DFT results

crystal  symmetry  theory  result
Ba2SiTe5  Pnma  r2SCAN+rVV10  occupied Te 5p band center relative to the valence band maximum -3.06 eV
neptunocene (C16H16Np)  -  r2SCAN+rVV10  occupied H 1s band center relative to the valence band maximum -5.85 eV
RhSbBr6  C2  r2SCAN+rVV10  occupied Br 4p band center relative to the valence band maximum -2.90 eV
Ag3GdBr6  C2  r2SCAN+rVV10  occupied Br 4p band center relative to the valence band maximum -2.68 eV